First-principles data

ScIn<sub>2</sub>Al<sub>2</sub>As<sub>5</sub> [R3m, no. 160] was studied in r2SCAN, where its volumetric mass density equals 4.467 g/cm3, its mean nearest-neighbor separation equals 2.537 Å, its lattice parameter along the a axis equals 4.184 Å, its lattice constant c equals 103.4 Å and its mean bond length between the As site and its 4 nearest neighbours equals 2.572 Å.